At the G₀W₀@r²SCAN + r²SCAN relaxation energies level, interstitial Co in wurtzite AlN in P63mc (remark: a lower state may be missing; less sure for a partly filled d or f shell; the host's gap may be too narrow; not converged with the cell's size; not checked against measurements) shows a (0/1-) thermodynamic transition level above the valence band edge of 5.06 eV.